DFT (r2SCAN) predicts that hexagonal BIr4Sc (P6/mmm, hexagonal) has a unscreened plasma energy of free electrons of 3.61 eV, a least unscreened plasma energy over polarisations of 3.28 eV, a lowest plasmon of 15.66 eV, a plasmonic quality −ε1/ε2 at 633 nm of 0.24, a sunlight absorbed by an opaque piece of 35 % and a daylight through a 10 nm film of 17 %.
DFT (r2SCAN) predicts that Sc3Zr2Si3 (P63/mcm) has a reflectance (450 nm) of 43 %, a reflectance (550 nm) of 49 %, a reflectance (633 nm) of 48 % and a reflectance (650 nm) of 48 %.
DFT (r2SCAN) predicts that tetragonal Al2CoCuRh2Ti2 (P-4m2, tetragonal) has a nearest neighbours (Ti–Co) of 2.59 Å, a nearest neighbours (Ti–Rh) of 2.59 Å, a nearest neighbours (Co–Al) of 2.60 Å, a nearest neighbours (Rh–Al) of 2.60 Å and a nearest neighbours (Cu–Al) of 2.61 Å.
r2SCAN+U gives rhombohedral AgF6FeTl2 (R-3, rhombohedral) a calculated least direct gap of 2.22 eV and a calculated band gap with spin-orbit coupling of 2.16 eV.
DFT (r2SCAN) predicts that orthorhombic Ga2ScY3 (Ibam, orthorhombic) has a shear modulus of 36.4 GPa, a Young's modulus of 90.9 GPa, a Poisson ratio of 0.25, a density of 4.91 g/cm³, a hydrostatic bulk modulus of 59.8 GPa and a universal anisotropy index of 0.46.
DFT (r2SCAN) predicts that tetragonal Ba2Cu6P5 (I4/mmm, tetragonal) has a states at the Fermi level per eV per atom of its element (Ba 5d) of 0.25, a states at the Fermi level per eV per atom of its element (Cu 3d) of 0.25 and a states at the Fermi level per eV per atom of its element (P 3p) of 0.67.
r2SCAN+U+rVV10 predicts that monoclinic Br4MnNaRb (P2_1/m, monoclinic) has a field gradient Vzz (Rb) of -2.62 ×10²¹ V/m², a field gradient's asymmetry (Rb) of 0.06, a quadrupole coupling size (Rb) of 8.46 MHz, a highest NQR line (Rb) of 4.23 MHz, a field gradient Vzz (Na) of -0.58 ×10²¹ V/m² and a field gradient's asymmetry (Na) of 0.11.
DFT (r2SCAN) predicts that orthorhombic Ag3LaZn2 (Cmcm, orthorhombic) has a formation energy of -0.2 eV/atom.